First-principles data

Crystal	Case	Method	Remark	Average defect-induced change in the initial-state O 1s binding energy of the same atoms [eV]
melt-quenched amorphous InGaZnO4 (quench rate 270 K/ps)	10 non-hydroxyl O atoms (those within 4 Å of the defect) at interstitial H (charge +1; as a hydroxyl; nearest metals Zn at 2.5 Å, Zn at 2.5 Å, In at 2.7 Å, Ga at 3.0 Å and Ga at 3.0 Å)	r²SCAN	not checked against measurements; a learned potential made the glass; without the cell's charged background, about 0.2 eV higher per unit of positive charge	0.20